DFT results

At the DFT (r2SCAN) level, Ir3MnSc2 (P63/mmc) shows a ħω_p of 1.74 eV, a square root of the mean-square Fermi velocity of 1.69 ×10⁵ m/s, a ρ0λ product of 29.7 ×10⁻¹⁶ Ω m², a minimum plasma frequency of 1.58 eV, a maximum plasma energy ħω_p of 1.82 eV and a product of bulk resistivity and mean free path (ρ0λ) along the optimal axis of 27.5 ×10⁻¹⁶ Ω m².
At the DFT (r2SCAN) level, Fe3Se8 (R-3) shows a ħω_p of 1.92 eV, a square root of the mean-square Fermi velocity of 2.93 ×10⁵ m/s, a ρ0λ product of 42.4 ×10⁻¹⁶ Ω m², a minimum plasma frequency of 1.90 eV, a maximum plasma energy ħω_p of 1.94 eV and a product of bulk resistivity and mean free path (ρ0λ) along the optimal axis of 41.4 ×10⁻¹⁶ Ω m².
At the DFT (r2SCAN) level, CrPt9Ga2 (P4/mmm) shows a ħω_p of 3.63 eV, a square root of the mean-square Fermi velocity of 2.71 ×10⁵ m/s, a ρ0λ product of 12.1 ×10⁻¹⁶ Ω m², a minimum plasma frequency of 3.07 eV, a maximum plasma energy ħω_p of 3.88 eV and a product of bulk resistivity and mean free path (ρ0λ) along the optimal axis of 10.6 ×10⁻¹⁶ Ω m².
At the DFT (r2SCAN) level, Ge4IrRh3 (Pm) shows a ħω_p of 4.24 eV, a square root of the mean-square Fermi velocity of 4.83 ×10⁵ m/s, a ρ0λ product of 13.8 ×10⁻¹⁶ Ω m², a minimum plasma frequency of 2.57 eV, a maximum plasma energy ħω_p of 5.96 eV and a product of bulk resistivity and mean free path (ρ0λ) along the optimal axis of 7.53 ×10⁻¹⁶ Ω m².
At the DFT (r2SCAN) level, Fe8SiTi3 (R3m) shows a ħω_p of 2.94 eV, a square root of the mean-square Fermi velocity of 2.76 ×10⁵ m/s, a ρ0λ product of 17.1 ×10⁻¹⁶ Ω m², a minimum plasma frequency of 2.83 eV, a maximum plasma energy ħω_p of 3.14 eV and a product of bulk resistivity and mean free path (ρ0λ) along the optimal axis of 16.3 ×10⁻¹⁶ Ω m².
According to DFT (r2SCAN), BaLi2Si2Zn2 (R-3m) has a ħω_p of 2.82 eV, a square root of the mean-square Fermi velocity of 4.67 ×10⁵ m/s, a ρ0λ product of 31.1 ×10⁻¹⁶ Ω m², a minimum plasma frequency of 2.12 eV, a maximum plasma energy ħω_p of 3.12 eV and a product of bulk resistivity and mean free path (ρ0λ) along the optimal axis of 25.9 ×10⁻¹⁶ Ω m².
At the DFT (r2SCAN) level, Pd4Au4Sn (I4/mmm) shows a ħω_p of 5.68 eV, a square root of the mean-square Fermi velocity of 7.53 ×10⁵ m/s, a ρ0λ product of 12.4 ×10⁻¹⁶ Ω m², a minimum plasma frequency of 4.72 eV, a maximum plasma energy ħω_p of 6.10 eV and a product of bulk resistivity and mean free path (ρ0λ) along the optimal axis of 11.3 ×10⁻¹⁶ Ω m².
According to DFT (r2SCAN), CuMg11Y (C2/m) has a ħω_p of 4.31 eV, a square root of the mean-square Fermi velocity of 6.46 ×10⁵ m/s, a ρ0λ product of 18.4 ×10⁻¹⁶ Ω m², a minimum plasma frequency of 3.93 eV, a maximum plasma energy ħω_p of 4.98 eV and a product of bulk resistivity and mean free path (ρ0λ) along the optimal axis of 14.6 ×10⁻¹⁶ Ω m².
According to DFT (r2SCAN), CoIr2NiTa2Zn2 (P-4m2) has a ħω_p of 3.42 eV, a square root of the mean-square Fermi velocity of 3.79 ×10⁵ m/s, a ρ0λ product of 16.3 ×10⁻¹⁶ Ω m², a minimum plasma frequency of 3.40 eV, a maximum plasma energy ħω_p of 3.46 eV and a product of bulk resistivity and mean free path (ρ0λ) along the optimal axis of 16.3 ×10⁻¹⁶ Ω m².
At the DFT (r2SCAN) level, Cu4Dy3Sn4 (Immm) shows a ħω_p of 3.18 eV, a square root of the mean-square Fermi velocity of 6.49 ×10⁵ m/s, a ρ0λ product of 33.4 ×10⁻¹⁶ Ω m², a minimum plasma frequency of 2.51 eV, a maximum plasma energy ħω_p of 3.85 eV and a product of bulk resistivity and mean free path (ρ0λ) along the optimal axis of 24.0 ×10⁻¹⁶ Ω m².
At the DFT (r2SCAN) level, CaPdSiZn2 (Imm2) shows a ħω_p of 5.66 eV, a square root of the mean-square Fermi velocity of 6.92 ×10⁵ m/s, a ρ0λ product of 11.4 ×10⁻¹⁶ Ω m², a minimum plasma frequency of 5.09 eV, a maximum plasma energy ħω_p of 5.99 eV and a product of bulk resistivity and mean free path (ρ0λ) along the optimal axis of 10.3 ×10⁻¹⁶ Ω m².
At the DFT (r2SCAN) level, Pd5SbTl (P4/mmm) shows a ħω_p of 3.15 eV, a square root of the mean-square Fermi velocity of 6.26 ×10⁵ m/s, a ρ0λ product of 33.8 ×10⁻¹⁶ Ω m², a minimum plasma frequency of 3.01 eV, a maximum plasma energy ħω_p of 3.39 eV and a product of bulk resistivity and mean free path (ρ0λ) along the optimal axis of 28.0 ×10⁻¹⁶ Ω m².
According to r2SCAN+rVV10, Ta2NbTe2Se4 (P3m1) has a ħω_p of 1.63 eV, a square root of the mean-square Fermi velocity of 2.47 ×10⁵ m/s, a ρ0λ product of 50.4 ×10⁻¹⁶ Ω m², a minimum plasma frequency of 0.01 eV, a maximum plasma energy ħω_p of 1.99 eV and a product of bulk resistivity and mean free path (ρ0λ) along the optimal axis of 33.6 ×10⁻¹⁶ Ω m².
According to r2SCAN+rVV10, AgBa4Se3 (Pmmm) has a ħω_p of 1.80 eV, a square root of the mean-square Fermi velocity of 2.78 ×10⁵ m/s, a ρ0λ product of 46.0 ×10⁻¹⁶ Ω m², a minimum plasma frequency of 1.49 eV, a maximum plasma energy ħω_p of 2.16 eV and a product of bulk resistivity and mean free path (ρ0λ) along the optimal axis of 32.6 ×10⁻¹⁶ Ω m².
According to DFT (r2SCAN), Au14PtSn (Amm2) has a ħω_p of 5.16 eV, a square root of the mean-square Fermi velocity of 7.28 ×10⁵ m/s, a ρ0λ product of 14.7 ×10⁻¹⁶ Ω m², a minimum plasma frequency of 5.00 eV, a maximum plasma energy ħω_p of 5.39 eV and a product of bulk resistivity and mean free path (ρ0λ) along the optimal axis of 14.2 ×10⁻¹⁶ Ω m².
At the DFT (r2SCAN) level, Ca5N2Sn3Sr2 (Cmmm) shows a ħω_p of 1.31 eV, a square root of the mean-square Fermi velocity of 4.39 ×10⁵ m/s, a ρ0λ product of 136 ×10⁻¹⁶ Ω m², a minimum plasma frequency of 0.42 eV, a maximum plasma energy ħω_p of 1.78 eV and a product of bulk resistivity and mean free path (ρ0λ) along the optimal axis of 74.4 ×10⁻¹⁶ Ω m².